Computed values

Calculations on La4Ag3In2 [C2/m] with DFT-r2SCAN yield an elastic constant (C46) of -4.2 GPa.
Calculations on Ba2CaGa2As4 [C2/m] with r2SCAN+rVV10 yield an elastic constant (C11) of 76.6 GPa, an elastic constant (C12) of 23.7 GPa, an elastic constant (C13) of 24.5 GPa, an elastic constant (C22) of 96.6 GPa, an elastic constant (C23) of 30.7 GPa and an elastic constant (C33) of 90.2 GPa.